| crystal | symmetry | method | result |
|---|---|---|---|
| AlGa₄La | #63 | r2SCAN | unscreened Drude ħω_p 5.54 eV; minimum Drude plasma frequency over polarization directions 5.15 eV; ħω of the lowest plasmon 13.45 eV; localised surface plasmon Q factor (−ε1/ε2) for 633 nm light 0.78; solar-weighted absorptance of an optically thick sample 25 %; T_vis of a 10 nm film 16 % |
| Cu₆RhMg₁₂ | #204 | r2SCAN | unscreened Drude ħω_p 5.24 eV; ħω of the lowest plasmon 11.08 eV; localised surface plasmon Q factor (−ε1/ε2) for 633 nm light 1.4; solar-weighted absorptance of an optically thick sample 22 %; T_vis of a 10 nm film 24 %; ⟨ε2^inter⟩ (800–2500 nm) 58 |
| InNi₂Te₃ | #164 | r2SCAN+rVV10 | unscreened Drude ħω_p 3.58 eV; minimum Drude plasma frequency over polarization directions 2.78 eV; ħω of the lowest plasmon 16.54 eV; localised surface plasmon Q factor (−ε1/ε2) for 633 nm light 0.29; solar-weighted absorptance of an optically thick sample 40 %; T_vis of a 10 nm film 25 % |
| Y2MgAg6 | C2/m | r2SCAN | unscreened Drude ħω_p 4.15 eV; minimum Drude plasma frequency over polarization directions 3.92 eV; ħω of the lowest plasmon 10.58 eV; localised surface plasmon Q factor (−ε1/ε2) for 633 nm light 0.09; solar-weighted absorptance of an optically thick sample 40 %; T_vis of a 10 nm film 34 % |
| Mo2B3 | Cmcm | r2SCAN | unscreened Drude ħω_p 5.78 eV; minimum Drude plasma frequency over polarization directions 4.15 eV; localised surface plasmon Q factor (−ε1/ε2) for 633 nm light 0.53; solar-weighted absorptance of an optically thick sample 31 %; T_vis of a 10 nm film 20 %; spectral width of the indefinite-permittivity range 0.00 eV |
| Zn₂Au₃Mg | #65 | r2SCAN | unscreened Drude ħω_p 7.89 eV; minimum Drude plasma frequency over polarization directions 7.62 eV; localised surface plasmon Q factor (−ε1/ε2) for 633 nm light 0.75; solar-weighted absorptance of an optically thick sample 19 %; T_vis of a 10 nm film 17 %; spectral width of the indefinite-permittivity range 0.00 eV |
| Ba2In2Sn3 | C2/m | r2SCAN | unscreened Drude ħω_p 3.42 eV; minimum Drude plasma frequency over polarization directions 2.44 eV; ħω of the lowest plasmon 10.55 eV; localised surface plasmon Q factor (−ε1/ε2) for 633 nm light 0.09; solar-weighted absorptance of an optically thick sample 40 %; T_vis of a 10 nm film 22 % |
| La2Ir7Al12 | P-6 | r2SCAN | unscreened Drude ħω_p 2.56 eV; minimum Drude plasma frequency over polarization directions 0.97 eV; ħω of the lowest plasmon 16.61 eV; solar-weighted absorptance of an optically thick sample 49 %; T_vis of a 10 nm film 27 %; spectral width of the indefinite-permittivity range 0.00 eV |
| SmRh3B | Pm-3m | r2SCAN | unscreened Drude ħω_p 3.72 eV; ħω of the lowest plasmon 7.64 eV; solar-weighted absorptance of an optically thick sample 48 %; T_vis of a 10 nm film 16 %; ⟨ε2^inter⟩ (800–2500 nm) 14 |
| Zn₂ZrLa | #123 | r2SCAN | unscreened Drude ħω_p 3.55 eV; minimum Drude plasma frequency over polarization directions 2.63 eV; ħω of the lowest plasmon 12.85 eV; localised surface plasmon Q factor (−ε1/ε2) for 633 nm light 0.01; solar-weighted absorptance of an optically thick sample 41 %; T_vis of a 10 nm film 22 % |
| Ga₈Pt₃Sr₃ | #12 | r2SCAN | unscreened Drude ħω_p 3.47 eV; minimum Drude plasma frequency over polarization directions 2.31 eV; ħω of the lowest plasmon 13.37 eV; localised surface plasmon Q factor (−ε1/ε2) for 633 nm light 0.19; solar-weighted absorptance of an optically thick sample 38 %; T_vis of a 10 nm film 21 % |
| PtFe₃ | #225 | r2SCAN | unscreened Drude ħω_p 6.28 eV; ħω of the lowest plasmon 14.69 eV; localised surface plasmon Q factor (−ε1/ε2) for 633 nm light 0.63; solar-weighted absorptance of an optically thick sample 32 %; T_vis of a 10 nm film 24 %; ⟨ε2^inter⟩ (800–2500 nm) 45 |
| Ga₅Rh₉Ca₄ | #166 | r2SCAN | unscreened Drude ħω_p 3.37 eV; minimum Drude plasma frequency over polarization directions 2.87 eV; ħω of the lowest plasmon 11.69 eV; localised surface plasmon Q factor (−ε1/ε2) for 633 nm light 0.45; solar-weighted absorptance of an optically thick sample 35 %; T_vis of a 10 nm film 26 % |
| IrSrP | #198 | r2SCAN | unscreened Drude ħω_p 2.58 eV; ħω of the lowest plasmon 14.68 eV; solar-weighted absorptance of an optically thick sample 51 %; T_vis of a 10 nm film 24 %; ⟨ε2^inter⟩ (800–2500 nm) 22 |
| Er3InN | Pm-3m | r2SCAN | unscreened Drude ħω_p 3.33 eV; ħω of the lowest plasmon 0.76 eV; onset of interband transitions 1.16 eV; photon-energy span of the clear window above the plasmon 0.40 eV; solar-weighted absorptance of an optically thick sample 52 %; T_vis of a 10 nm film 20 % |
| SrMg2In9 | P4/mmm | r2SCAN | unscreened Drude ħω_p 6.55 eV; minimum Drude plasma frequency over polarization directions 5.70 eV; ħω of the lowest plasmon 11.28 eV; localised surface plasmon Q factor (−ε1/ε2) for 633 nm light 2.1; solar-weighted absorptance of an optically thick sample 14 %; T_vis of a 10 nm film 18 % |